[DFT (r2SCAN)] scandium iridium cobalt boride ScIrCoB₂ [I4̄m2], point defect V_Ir⁰, 25 atoms/cell (remark: doubtful: the average over energy may be far from the value at the Fermi level itself, and can even change the other way): N(E) within ~0.4 eV of E_F = 0.471 states/eV per atom
[DFT (r2SCAN)] Y8PtP3Te4 [R-3m], Cl substituting for Te (site 1 of 2), 6.25% Cl: N(E) within ~0.4 eV of E_F = 0.517 states/eV per atom
[DFT (r2SCAN)] Ti4CuAl5 [P3m1], Zn substituting for Al (site 4 of 5), 1 in 20: N(E) within ~0.4 eV of E_F = 0.713 states/eV per atom
[BEEF-vdW] titanium silicide TiSi [Cmcm]: N(E) within ~0.4 eV of E_F = 0.480 states/eV per atom
[DFT (r2SCAN)] intermetallic La₈CoCu₂ [C2/m]: N(E) within ~0.4 eV of E_F = 1.097 states/eV per atom
[DFT (r2SCAN)] titanium tantalum aluminum carbide Ti₆TaAlC₄ [P6̄m2], point defect V_C⁰ (site 2 of 2), 48 atoms/cell: N(E) within ~0.4 eV of E_F = 0.489 states/eV per atom
[HSE12] vanadium nickel arsenide VNi₅As [P4/mmm]: N(E) within ~0.4 eV of E_F = 0.216 states/eV per atom, electron spin polarization in an energy window around E_F = 38.16 %, largest atomic spin magnetic moment = 1.661 Bohr magnetons
[TASK] intermetallic CaNi₄Sn₂ [I4/mcm]: N(E) within ~0.4 eV of E_F = 0.585 states/eV per atom
[hybrid DFT (HSE06)] titanium gallium phosphide Ti₆Ga₂P [P6̄2m], point defect Zr_Ti (12-fold site), 1 out of 18: N(E) within ~0.4 eV of E_F = 0.612 states/eV per atom
[r²SCAN-L] intermetallic Au₆Ag₂Zn₃ [C2/m]: N(E) within ~0.4 eV of E_F = 0.253 states/eV per atom
[DFT-PBEsol] intermetallic V₆FeIr [Pm3̄], point defect Mn_Fe, 1 out of 4: N(E) within ~0.4 eV of E_F = 0.803 states/eV per atom
[DFT-PBEsol] YPt2Pd3 [C2/m], Zn substituting for Pt (next to 6 Pd and 6 Pt), 1 in 12: N(E) within ~0.4 eV of E_F = 0.789 states/eV per atom
[rMS-RPBEl] silver indium selenide AgInSe₂ [R3̄m]: N(E) within ~0.4 eV of E_F = 0.336 states/eV per atom
[DFT (LDA)] GeSiC₃ [Cm], point defect V_Ge⁰ (site 2 of 2), 50 atoms/cell: N(E) within ~0.4 eV of E_F = 0.124 states/eV per atom
[DFT (LDA)] Ca5Si2Bi [Fmmm], neutral Ca-on-Bi antisite, 32-atom cell: N(E) within ~0.4 eV of E_F = 0.489 states/eV per atom
[hybrid DFT (HSE06)] intermetallic AgZn₇Ga₄ [P3̄m1]: N(E) within ~0.4 eV of E_F = 0.246 states/eV per atom
[hybrid DFT (HSE06)] NiAs-type AlP, point defect Se_P, 1 out of 18 (remark: doubtful): N(E) within ~0.4 eV of E_F = 0.045 states/eV per atom
[HSEsol] hafnium cobalt germanide Hf₃Co₄Ge₄ [C2/m]: N(E) within ~0.4 eV of E_F = 0.364 states/eV per atom
[hybrid DFT (HSE06)] tantalum niobium aluminum boride TaNb₂AlB₈ [P6/mmm], point defect Ti_Ta, 1 out of 4: N(E) within ~0.4 eV of E_F = 0.212 states/eV per atom
[vdW-DF3-opt2] Ba₂La₂SbAs [Cmcm]: N(E) within ~0.4 eV of E_F = 1.052 states/eV per atom
[DFT-PBEsol] gamma1-Cu₉Al₄, point defect V_Al⁰ (11-fold site), 52 atoms/cell: N(E) within ~0.4 eV of E_F = 0.241 states/eV per atom
[DFT (r2SCAN)] intermetallic Ni₃In [Pm3̄m], point defect Mn_In, 1 out of 8: N(E) within ~0.4 eV of E_F = 0.740 states/eV per atom, total spin magnetic moment of the cell = 11.99 Bohr magnetons, largest atomic spin magnetic moment = 3.736 Bohr magnetons
[DFT (r2SCAN)] UB2 [P6/mmm], Nb substituting for U, 1 in 12: N(E) within ~0.4 eV of E_F = 0.855 states/eV per atom
[hybrid DFT (HSE06)] intermetallic AgCuIn₄ [Cccm], point defect Li_Cu, 1 out of 6: N(E) within ~0.4 eV of E_F = 0.325 states/eV per atom